With r2SCAN+D3(BJ)-ATM, we obtain for Zn3BeSTe3 (space group R3m) a lowest optical-branch frequency at the BZ center (negative for an imaginary mode) of 64.40 cm-1, a mean high-frequency relative permittivity of 7.119 and a direction-averaged n(0) of 2.668.

Calculations on Pb3CdS2Se2 (space group R3m) (-1.5% uniaxial strain along [11-20]) with HSE06 hybrid DFT yield a lowest optical-branch frequency at the BZ center (negative for an imaginary mode) of 26.01 cm-1.

With MACE-MPA-0 (machine-learned potential), we obtain for AlNi2 (space group Cmc21) a lowest optical-branch frequency at the BZ center (negative for an imaginary mode) of 87.50 cm-1.

Calculations on VHfSe2Te2 (space group P-6m2) (constrained to the HfMoSe2Te2 lattice) with rVV10 yield a lowest optical-branch frequency at the BZ center (negative for an imaginary mode) of 16.32 cm-1.

Calculations on ZrRhSb (space group F-43m) with GGA-PBEsol yield a lowest optical-branch frequency at the BZ center (negative for an imaginary mode) of 186.7 cm-1, a mean κ_lat (T = 300 K) of 19.84 W/m-K and an average κL at 300 K (isotopically pure) of 20.58 W/m-K.

With vdW-DF3-opt2, we obtain for PtS2Cl2 (space group C2/m) (+0.8% uniaxial strain along [010]) a lowest optical-branch frequency at the BZ center (negative for an imaginary mode) of 98.55 cm-1.

With PET-MAD-S 1.6 (machine-learned potential), we obtain for Sn5Ge2Si3 (space group R3m) (at 1 GPa) a lowest optical-branch frequency at the BZ center (negative for an imaginary mode) of 28.45 cm-1.

With GGA-PBEsol, we obtain for ZnRh5 (space group P4/mmm) (biaxial ε∥ = +1.6%, (001) plane) a lowest optical-branch frequency at the BZ center (negative for an imaginary mode) of 93.82 cm-1.

Calculations on Sn2CSi (space group R3m) with r2SCAN meta-GGA yield a lowest optical-branch frequency at the BZ center (negative for an imaginary mode) of -64.24 cm-1.

With SevenNet-l3i5 (machine-learned potential), we obtain for Rh4Sn3Pb5 (space group P-43m) a lowest optical-branch frequency at the BZ center (negative for an imaginary mode) of 29.74 cm-1.

With PET-OMat-S+D3(BJ) (machine-learned potential), we obtain for Sb2Se2Te (space group R3m) (uniaxial strain ε = -2% along [0001]) a lowest optical-branch frequency at the BZ center (negative for an imaginary mode) of 52.32 cm-1.

Calculations on Mg4CsSb3 (space group P4/mmm) (at 2 GPa) with MACE-MPA-0 (machine-learned potential) yield a lowest optical-branch frequency at the BZ center (negative for an imaginary mode) of 47.00 cm-1.

Calculations on Ca2CdSe2F2 (space group P-4m2) with PET-MAD-S 1.6 (machine-learned potential) yield a lowest optical-branch frequency at the BZ center (negative for an imaginary mode) of 59.89 cm-1.

With PET-OMAD-S (machine-learned potential), we obtain for ZnCd3Se3Te (space group Cm) (at 1.5 GPa) a lowest optical-branch frequency at the BZ center (negative for an imaginary mode) of 24.53 cm-1.

With GGA-PBEsol, we obtain for L10 PtFe (space group P4/mmm) (at 12 GPa) a lowest optical-branch frequency at the BZ center (negative for an imaginary mode) of 186.1 cm-1.

With r2SCAN meta-GGA, we obtain for CSi3 (space group R-3m) a lowest optical-branch frequency at the BZ center (negative for an imaginary mode) of 108.5 cm-1.

Calculations on Mg2GeO4 (space group Imma) (constrained to the Mg2SiO4 lattice) with SevenNet-l3i5 (machine-learned potential) yield a lowest optical-branch frequency at the BZ center (negative for an imaginary mode) of 151.4 cm-1.

With PET-MAD-S 1.6 (machine-learned potential), we obtain for CdBeSeTe (space group Pmm2) (biaxial ε∥ = +0.5%, (100) plane) a lowest optical-branch frequency at the BZ center (negative for an imaginary mode) of 67.21 cm-1.

With PET-MAD-S 1.6 (machine-learned potential), we obtain for Ga4CaP4S (space group R3m) a lowest optical-branch frequency at the BZ center (negative for an imaginary mode) of -27.89 cm-1.

Calculations on CuMgO2 (space group Cmme) (uniaxial strain ε = +3% along [010]) with SevenNet-0 (machine-learned potential) yield a lowest optical-branch frequency at the BZ center (negative for an imaginary mode) of 111.0 cm-1.

Calculations on SrLi2Te2 (space group P-3m1) with GGA-PBEsol yield a lowest optical-branch frequency at the BZ center (negative for an imaginary mode) of 71.61 cm-1, a mean κ_lat (T = 300 K) of 6.258 W/m-K, a κL (⊥ c, 300 K) of 6.524 W/m-K, a c-axis lattice thermal conductivity at 300 K of 5.728 W/m-K, an average κL at 300 K (isotopically pure) of 6.570 W/m-K and a mean high-frequency relative permittivity of 5.670.

With MACE-MPA-0 (machine-learned potential), we obtain for Ca2TlInBr5Cl (space group P1) a lowest optical-branch frequency at the BZ center (negative for an imaginary mode) of 31.13 cm-1.

With r2SCAN meta-GGA, we obtain for alpha-B (space group R-3m) (uniaxial strain ε = +2.25% along [11-20]) a lowest optical-branch frequency at the BZ center (negative for an imaginary mode) of 485.5 cm-1, a mean high-frequency relative permittivity of 9.018 and a direction-averaged n(0) of 3.003. When unstrained B (beta-rhombohedral, R-3m) is measured, the electronic permittivity is 8.4 (polycrystal, short-wavelength side of the 21 um absorption band). When unstrained B (phase not stated) is measured, the refractive index is 3.27 (at 650 nm).

Calculations on HfTiTe4 (space group P2/m) (at 3 GPa) with HSE06+D3(BJ) yield a lowest optical-branch frequency at the BZ center (negative for an imaginary mode) of 85.86 cm-1.